trigonal AlGaNAs (P3m1), (11-20) facet, 5.3-Å-thick slab | LDA | electron affinity 4.3 eV
L10 NiPt (P4/mmm), (110) surface, 11.5 Å film | LDA | work function 5.3 eV
monoclinic AlInScN3 (Cc) | r2SCAN | calculated widest gap near the Fermi level 2.708 eV | calculated gap between filled and empty levels 2.708 eV
rock salt rubidium hydride (Fm-3m), (110) facet, 10.5-Å-thick slab | revPBE+D3(BJ) | ionization potential 2.7 eV